Simulation summary

Calculations on Zr2VGa3 (R-3m) with PBEsol yield a formation enthalpy of -0.5 eV/atom.
With PBEsol, we obtain for KPdS6Br (P312) a formation enthalpy of 0.2 eV/atom.
With WC, we obtain for ScAgF4 (P4/mmm) a formation enthalpy of -2.8 eV/atom.
Calculations on ZrGaAl (Pmma) with r²SCAN+SOC yield a formation enthalpy of -0.5 eV/atom.
Calculations on ScTaAl4 (F-43m) with BEEF-vdW yield a formation enthalpy of -0.4 eV/atom.
With optB86b-vdW, we obtain for NbTi3C2Si2 (Pmm2) (remark: doubtful: it includes the strain energy of another functional's geometry) a formation enthalpy of -0.3 eV/atom.
With SCAN, we obtain for Cs3Ta2BiO9 (P-3m1) (remark: doubtful: it includes the strain energy of another functional's geometry) a formation enthalpy of -2.1 eV/atom.
Calculations on Ca6Mg2CuAg3 (I4mm) with BEEF-vdW yield a formation enthalpy of -0.2 eV/atom.
With r2SCAN, we obtain for Ba6CoNi2Ge3 (Cm) (remark: doubtful) a formation enthalpy of -0.4 eV/atom.
Calculations on InGa2Ge (Pmmm) with HSE06 (remark: doubtful: it includes the strain energy of another functional's geometry) yield a formation enthalpy of 0.2 eV/atom.
With PBEsol, we obtain for Sc2In2S (R-3m) a formation enthalpy of -1.0 eV/atom.
With MS0, we obtain for Ba2ZrHfO6 (P4/mmm) a formation enthalpy of -3.6 eV/atom.
With HSE06, we obtain for Cs2Sn2Br5I (Amm2) a formation enthalpy of -1.3 eV/atom.
Calculations on LaAuZnSb2 (P3m1) with vdW-DF3-opt2 yield a formation enthalpy of -0.6 eV/atom.
Calculations on GdOH (P4/nmm) with r2SCAN yield a formation enthalpy of -2.4 eV/atom.
Calculations on Mg3Cd3Zn4Sn2 (I4/mmm) with PBEsol yield a formation enthalpy of 0.0 eV/atom.
Calculations on Au5GeSb (P4/mmm) with r2SCAN yield a formation enthalpy of 0.1 eV/atom.
Calculations on CaSe2 (C2/m) with PBEsol+D3(BJ) (remark: doubtful: it includes the strain energy of another functional's geometry) yield a formation enthalpy of -1.2 eV/atom.
Calculations on Sc4PAsBiSb (P2/m) with PBEsol yield a formation enthalpy of -1.2 eV/atom.
With r2SCAN, we obtain for Ca2MgN6C6O6 (R-3) a formation enthalpy of -1.3 eV/atom.
Calculations on IrPtGeSi (Pmc21) with MACE-MPA-0 (machine-learned potential) yield a formation enthalpy of -0.6 eV/atom.
With HSE06, we obtain for FeIrSi8 (Cmmm) a formation enthalpy of -0.1 eV/atom.
With PBEsol+D3(BJ), we obtain for LiNCO (Cmcm) (remark: doubtful: it includes the strain energy of another functional's geometry) a formation enthalpy of -0.3 eV/atom.
With WC, we obtain for Ga4AlSb5 (Imm2) a formation enthalpy of -0.1 eV/atom.
Calculations on Ti7InN2 (Fm-3m) with r2SCAN yield a formation enthalpy of -0.9 eV/atom.
With LDA, we obtain for Mo4C2SiGe (P-6m2) a formation enthalpy of -0.2 eV/atom.
Calculations on Ag2InScSe3S (P1) with r2SCAN yield a formation enthalpy of -0.9 eV/atom.
Calculations on SiGeS2Se2 (Imma) with rev-vdW-DF2 (remark: doubtful: it includes the strain energy of another functional's geometry) yield a formation enthalpy of -0.4 eV/atom.
Calculations on Ru2HfGe2 (I4/mmm) with HSE06 yield a formation enthalpy of -0.6 eV/atom.
With MS-PBEl, we obtain for Zr4RhGa (I422) a formation enthalpy of -0.6 eV/atom.
Calculations on BaSrTe2 (R-3m) with PBEsol yield a formation enthalpy of -1.8 eV/atom.
With PBEsol, we obtain for V2GaC MAX phase a formation enthalpy of -0.6 eV/atom.